Calculated properties

* substitutional Ti–V_Ni pair diffusion along the Σ3 (111)[1-10] symmetric tilt grain boundary in CsCl-type NiAl: RPBE (remark: not checked against measurements; the defect's lowest form includes an antisite, and might come apart) E_seg relative to the same defect in bulk NiAl (negative = bound) -1.06 eV
* reaction Ru(hfac)2(CO)2(g) + 2 AlH3(N(CH3)3)(g) → Ru(s) + 2 AlH2(hfac)(g) + 2 N(CH3)3(g) + 2 CO(g) + H2(g), hfac: hexafluoroacetylacetonate: RPBE//rev-vdW-DF2 (remark: this method missed its lab check, putting depositions too far uphill) reaction energy from total electronic energies -0.70 eV, free energy of reaction, ΔG_r, at 200 °C and a partial pressure of 1 bar for each gas -3.94 eV, free energy of reaction, ΔG_r, at 300 °C and a partial pressure of 1 bar for each gas -4.56 eV, free energy of reaction, ΔG_r, at 400 °C and a partial pressure of 1 bar for each gas -5.17 eV
* oxidation of Si(SiH3)2F-SiH3 (a cluster analogue of silicon) at its Si-Si linkage by H2O2 plus NH3 in aqueous media, 3 further explicit waters, etchant at 1 mol/L, its parts already together, multistep oxidation: ωB97M-V/SMD//B3LYP-D4 (remark: this method missed its lab check) maximum Gibbs energy rise from the reactants or any minimum to a later transition state at 25 °C 33.3 kJ/mol, log10(k_Eyring/s⁻¹) per bond at 25 °C with 1 mol/L pre-associated etchant 7.0
* gallium(III) nitride (GaN), B(Ga)-Li(Ga), charge -1, spin 1/2, about C1 symmetry, nucleus: Ga with 4 N at 1.94 to 2.00 Å, 3.27 Å from the atom with the most spin: PBEsol on HSE06 geometries (remark: the isotropic part lacks core polarization) isotropic hyperfine parameter a(⁶⁹Ga) -12.4 MHz, axial hyperfine coupling constant b of ⁶⁹Ga (with A∥ = a + 2b) 0.51 MHz
* argutite (germania), point defect Ni(Ge), charge -1, spin 1/2, about D2h symmetry, nucleus: Ge with 6 O at 1.81 to 1.92 Å, 3.43 Å from the atom with the most spin, mean of 4 alike: PBEsol on HSE06 geometries nuclear quadrupole coupling constant C_Q of ⁷³Ge 28.0 MHz, net spin within the atom's Voronoi cell 0.004 electrons
* monoclinic ZrO2 (space group P21/c), Ni on Zr's site, net spin 1 μB at charge -1 and 2 μB at charge -2: r2SCAN (remark: such energies were too low in their lab check) vertical emission energy for radiative electron capture at charge state -1 1.90 eV, vertical optical ionization energy, electron to the conduction band, initial charge state -2 3.89 eV
* o-hafnia (space group Pca21, orthorhombic), Si(Hf)-O(i), charge +2, at a 3-fold site of O, C1 symmetry, atom: the defect's Si, with 5 O as neighbours: r2SCAN highest local vibrational mode (LVM) frequency with only this atom allowed to move 661 cm-1, second-highest vibrational wavenumber from the single-atom partial Hessian (all other atoms frozen) 613 cm-1, Einstein-oscillator wavenumber ν̃_E for one atom vibrating along its axis of smallest force constant in an otherwise rigid lattice 494 cm-1
* amorphous In-Ga-Zn oxide (In:Ga:Zn = 2:1:3), O atom (neighbours Zn at 1.93 Å (which has 4 O), Zn at 2.01 Å (3 O), Ga at 2.02 Å (4 O), Zn at 2.02 Å (4 O); 2.64 Å from the defect) at an O vacancy (charge 0; the missing O was bonded to 2 In, 1 Ga and 1 Zn; nearest metals In at 1.7 Å, Zn at 1.9 Å, Ga at 2.1 Å, In at 2.7 Å and Zn at 3.7 Å), 1 eV broadening, energy scale calibrated to ZnO's measured peak: r2SCAN with a full core hole (remark: such values missed their lab check; a learned potential made the glass) oxygen K-edge XAS onset (0.25 Mb cross-section threshold) 531.52 eV, centroid energy of the O K-edge absorption spectrum between 528 and 548 eV 538.82 eV, E_peak (O K-edge XAS, peak 1 of 2) 535.3 eV, position of the 2nd of 2 oxygen K-edge absorption peaks 540.8 eV
* gaseous SnCl3(OSiMe3), name: trichloro(trimethylsiloxo)tin: binary-encounter-Bethe (BEB) theory on Hartree-Fock orbitals with an ωB97M-V threshold (remark: not checked against measurements) total electron impact ionisation cross-section at 12 eV 0.384 Å², total electron impact ionisation cross-section at 15 eV 2.09 Å²
* wurtzite ZnO with Cd on 25% of the cation sites, (0001) film at -1% biaxial strain, one quasi-random Zn36Cd12O48 cell, uniform polarization reversal through the layered hexagonal structure: LDA (remark: the same calculation in r2SCAN+rVV10 missed its lab check; real films switch at far lower fields) forward intrinsic coercive field (maximum-slope estimate from the switching path) 44.9 MV/cm, intrinsic coercive field for backward switching, from the steepest slope of the energy path 44.1 MV/cm
* amorphous In-Zn oxide (In:Zn = 1:1), O atom (bonded to 3 In; 3.56 Å from the defect) at an O vacancy (charge 0; the missing O was bonded to 3 In and 1 Zn; nearest metals Zn at 1.6 Å, In at 2.0 Å, In at 2.0 Å, In at 2.9 Å and In at 3.1 Å): r2SCAN (remark: such values missed their lab check; a learned potential made the glass) oxygen-17 quadrupolar coupling C_Q 5.65 MHz, quadrupole asymmetry parameter η 0.46
* Si–Ge oxidation by HO2⁻(aq) in SiGe modeled as the Si(OH)2F-GeH3 cluster, 3 further explicit waters, etchant at 1 mol/L, multistep oxidation: PBE0-D3(BJ)/SMD//B3LYP-D4 (remark: this method missed its lab check) ΔG of the reactant complex vs. separated reactants (25 °C) -25.4 kJ/mol, G(adduct intermediate) − G(separated reactants) at 25 °C -22.0 kJ/mol, Gibbs free energy change from the free reactants to the second transition state (Ge–O bond forms as the Si–Ge and O–O bonds break) at 25 °C -2.6 kJ/mol, product-complex free energy at 25 °C, referenced to the free reactants -467.3 kJ/mol
* S-covered Ir(100) at a coverage of 6.8 S atoms/nm², starting from the clean surface, reaction 1/2 S2(g) → S(surface), 1.18 nm² cell: r2SCAN+rVV10 (remark: this method missed its lab check) mean ΔE_rxn from zero up to this coverage -3.59 eV, mean ΔE_rxn from 3.4 nm⁻² up to this coverage -3.32 eV
* amorphous indium zinc oxide with an atomic In:Zn ratio of 5:1, In atom (bonded to 5 O; 2.43 Å from the defect) at an O vacancy with one H 3.7 Å away (charge -1; as H on metal; the missing O was bonded to 3 In; the metals nearest to the vacant site are In at 1.9 Å, In at 2.0 Å, In at 2.4 Å, In at 2.7 Å and Zn at 4.0 Å): r2SCAN (remark: such values missed their lab check, which had only other elements; a learned potential made the glass; the structure isn't a minimum in HSE06; it may ionize in a larger cell; metals trap two of the electrons, and in HSE06 such forms are almost never as stable as charge +1) indium-115 quadrupolar coupling C_Q 259 MHz, quadrupole asymmetry parameter η 0.42
* Al(CH3) on C-precovered (11.0 nm⁻²) Al-terminated γ-TiAl(110), 1.37 nm² cell: r2SCAN+rVV10//rev-vdW-DF2 (remark: the same calculation in rev-vdW-DF2 missed its lab check on clean surfaces; the surface itself rearranges; the layer rearranges into a lower form than its reference; may include a further rebuilding of the surface; the slab's lower magnetic state isn't used) formation energy (reference species: Al(s), CH4(g), H2(g)) -0.97 eV, change in adsorbate binding energy from the clean surface (positive = weakened, negative = strengthened) -0.64 eV
* hydroxylated α-Al2O3(0001), with 15.3 bridging OH per nm², reaction O-H* + O-Al(OMe)2* → (O)2Al(OMe)* + MeOH (later ligand exchange; following O-H* + Al(OMe)3 → O-Al(OMe)2* + MeOH; the grafted Al is bonded to one O and two OH of the surface), 1.37 nm² cell: transition-state theory on RPBE//r2SCAN+rVV10 (remark: r2SCAN+rVV10 missed its lab check on barriers) lg(k/s⁻¹) for passage through the transition state at 100 °C 9.3, lg(k/s⁻¹) for passage through the transition state at 200 °C 10.1, lg(k/s⁻¹) for passage through the transition state at 300 °C 10.7, lg(k/s⁻¹) for passage through the transition state at 400 °C 11.0
* silyl-transfer reaction MoO2I2 + SiH2Cl2 → MoO2(SiHCl2)I + HI in the gas phase: ωB97M-V//ωB97X-D3(BJ) (remark: not checked against measurements; a species has a lower, rearranged form) reaction enthalpy ΔH_r (298 K) 110.8 kJ/mol, ΔG_rxn (100 °C, 1 bar) 114.8 kJ/mol, ΔG_rxn (200 °C, 1 bar) 116.7 kJ/mol, ΔG_rxn (300 °C, 1 bar) 118.5 kJ/mol, ΔG_rxn (400 °C, 1 bar) 120.4 kJ/mol
* OH-functionalized amorphous SiO2 (4.1 groups/nm²), reaction O-H* + O-Ga(NMe2)2* → (O)2Ga(NMe2)* + HNMe2 (later ligand exchange; following O-H* + Ga(NMe2)3 → O-Ga(NMe2)2* + HNMe2; the grafted Ga is bonded to one O and one OH of the surface), 1.45 nm² cell: HSE06-D3(BJ)//r2SCAN+rVV10 (remark: not checked against measurements; one patch of a glass that a learned potential made; the starting surface has a lower form) reaction energy ΔE with the products at infinite separation 2.29 eV, reaction energy to the infinitely separated products, at the most favorable site found 0.42 eV, energy change to the adsorbed products, before desorption -0.12 eV, energy of desorption of the volatile reaction product 2.41 eV
* bixbyite indium(III) oxide, Ga(In)-v(In), on the In site with 6 O neighbours at a mean 2.18 Å and the In site with 6 O neighbours at a mean 2.19 Å, net spin 1 μB at charge -2 and 0 μB at charge -3, in a metastable form at charge -2: HSE06 (remark: one charge is never the lowest (negative U); the carrier changes its orbital on the way; the host also self-traps holes; from an extrapolated curve; such barriers missed their lab check, and real ones can be far lower) classical hole capture barrier at charge -3 from the configuration coordinate diagram 0.17 eV
* ditantalum silicide (Ta2Si) (space group I4/mcm, tetragonal), suspended (110)-oriented film, 1.16 nm in thickness,, 11 atomic layers, both faces Ta-terminated and cut 0.75 Å above the next Si layer, 300 K, current along [1-1-1]: RPBE on rescaled r2SCAN geometries (remark: not checked against measurements) ballistic conductance per unit width at E − E_F = -0.2 eV 8.16 G₀/nm, ballistic conductance per unit width at E − E_F = -0.1 eV 9.50 G₀/nm, ballistic conductance per unit width at E − E_F = +0.1 eV 7.48 G₀/nm, ballistic conductance per unit width at E − E_F = +0.2 eV 7.71 G₀/nm
* non-crystalline In–Ga–Zn oxide with [In]:[Ga]:[Zn] = 1:3:6, O atom (neighbours Ga at 1.87 Å (which has 5 O), Zn at 1.87 Å (4 O), Zn at 2.00 Å (5 O); 3.89 Å from the defect) at an O vacancy holding one H (charge -1; as H on metal; the missing O was bonded to 1 In, 1 Ga and 2 Zn; nearest metals Zn at 1.5 Å, Ga at 1.7 Å, Zn at 2.0 Å, In at 2.6 Å and Ga at 3.5 Å): r2SCAN (remark: not checked against measurements; a learned potential made the glass; metals trap two of the electrons, and in HSE06 such forms are almost never as stable as charge +1; without the cell's charged background, about 0.2 eV higher per unit of positive charge; with the core hole its sign may differ) initial-state O 1s binding energy relative to the average for oxygen in the defect-free film -0.31 eV, initial-state O 1s core-level binding energy shift relative to the same atom in the defect-free structure -0.86 eV
* amorphous In-Ga-Zn oxide (In:Ga:Zn = 5:1:6), random atom, defect-free: r2SCAN ΔSCF (remark: not checked against measurements; a learned potential made the glass) average O 1s binding energy shift of 56 sites with respect to the O average in the defect-free film -0.03 eV, lowest O 1s core-level shift among 56 sites, relative to the mean O 1s binding energy of the defect-free film -0.73 eV, O 1s core-level binding energy shift relative to the O average in the defect-free film (maximum over 56 sites) 0.93 eV, O 1s XPS BE shift variability between sites (1 SD, n = 56) 0.30 eV, ΔBE(O 1s) vs. the defect-free film's O mean, avg. of the 3 sites bonded to 2 In + 1 Zn -0.39 eV, ΔBE(O 1s) vs. the defect-free film's O mean, avg. of the 11 sites bonded to 2 In + 2 Zn -0.03 eV
* amorphous indium zinc oxide with an atomic In:Zn ratio of 2:1, O atom (bonded to 3 In; 3.10 Å from the defect) at an O vacancy (charge 0; the missing O was bonded to 3 In and 1 Zn; nearest metals In at 1.6 Å, In at 2.1 Å, In at 2.4 Å, Zn at 2.7 Å and In at 3.7 Å): LAK on r2SCAN geometries (remark: such values missed their lab check; a learned potential made the glass; it may ionize in a larger cell) oxygen-17 quadrupolar coupling C_Q 3.49 MHz
* W (space group Pm-3n), Ga migration by the vacancy mechanism, on W's site, paired with a vacancy of W: PBEsol on r2SCAN geometries (remark: not checked against measurements) E_m (3D) 2.86 eV, energy of the highest solute–vacancy exchange transition state above the lowest-energy solute–vacancy pair 1.99 eV, solute–vacancy binding energy (positive = attractive) 0.27 eV
* vapor-phase ligand metathesis of Pt(CH2CHCH2)2 with Ga(CH3)3 giving Pt(CH2CHCH2)(CH3) and Ga(CH2CHCH2)(CH3)2: ωB97M-V//ωB97X-D3(BJ) (remark: not checked against measurements) reaction enthalpy ΔH_r (298 K) 127.1 kJ/mol, ΔG_rxn (100 °C, 1 bar) 110.0 kJ/mol, ΔG_rxn (200 °C, 1 bar) 105.7 kJ/mol, ΔG_rxn (300 °C, 1 bar) 101.5 kJ/mol, ΔG_rxn (400 °C, 1 bar) 97.3 kJ/mol
* individual Pt adatom on the (2×1) reconstruction of Si(100) with all dimer atoms singly Cl-terminated: PBEsol (remark: the same calculation in r2SCAN+rVV10 missed its lab check on barriers; the adatom is metastable, as it's lower once it enters or rearranges the surface; it may sink or react before it hops) hopping diffusion barrier E_hop along the lowest-barrier direction 0.975 eV, surface migration energy by the hopping mechanism, second easiest direction 0.975 eV
* magnesia (MgO), point defect Nb(Mg), charge 0, spin 3/2, about Oh symmetry: PBEsol on HSE06 geometries total net spin on magnesium atoms 0.20 electrons, total net spin on niobium atoms 2.08 electrons, total net spin on oxygen atoms 0.71 electrons
* Si3N4 on the polar faces of Al0.25Ga0.75N, N atom (bonded to 1 H at 1.02 Å, 1 Al at 1.92 Å and 2 Ga at 1.94 to 1.97 Å; 3.6 Å from the defect's centre; 0.9 Å into the Al0.25Ga0.75N from the interface at the N face (000-1) of Al0.25Ga0.75N) at an N vacancy (charge +3; 2.3 Å into the amorphous Si3N4 from the interface at the N face (000-1) of Al0.25Ga0.75N) in a stack: PBEsol ΔSCF on HSE06 geometries (remark: atoms' shifts narrowly missed their lab check; one small model of the interface; includes a wider rearrangement of the stack; atoms move off their sites; the defect has rebonded away from its first site; a lower structure may be missing) final-state contribution to the N 1s core-level shift relative to the same atom without the defect 0.01 eV
* AlI adsorbed on the O-precovered (6.6 nm⁻²), Al/Co-terminated CoAl(110) surface, 0.91 nm² cell: rev-vdW-DF2 (remark: this method missed its lab check on clean surfaces) surface binding energy of the adsorbate, E_b (negative if bound) -3.75 eV, change in adsorbate binding energy from the clean surface (positive = weakened, negative = strengthened) -0.68 eV
* fluorine incorporated in place of oxygen in an amorphous In-Ga-O network (In-to-Ga ratio of 2 to 1): HSE06 (relaxed in HSE06) (remark: a learned potential made the glass; not checked against measurements; the sites that gave a value needn't be typical; some of the neutral vacancies are shallow in r2SCAN, and may ionise in a larger cell) standard deviation over sites of the Fermi level, counted upwards from the conduction band minimum, at which the ion takes two electrons and parts into a neutral O vacancy and a distant ion (charge +1) 0.14 eV
* amorphous HfO2 on amorphous InGaZn4O7, Hf atom (bonded to 5 O at 1.96 to 2.32 Å and 1 N at 2.31 Å; bonded to the added N; 0.5 Å into the amorphous HfO2 from the interface) at an O vacancy with added N (charge +2; spin moment 1 μB; 0.6 Å into the amorphous HfO2 from the interface) in a stack: HSE06 (remark: one small model of the interface; includes a wider rearrangement of the stack) IAO-derived net atomic charge q(Hf) in the ground state 1.47 e
* CCCHCH(O)CH ring adsorbed on Rh(100): rev-vdW-DF2 net QTAIM charge on the adsorbate -0.89 e, work function change upon adsorption at one adsorbate per 1.16 nm² -0.40 eV, upper end of the adsorbate's harmonic vibrational spectrum 3072 cm-1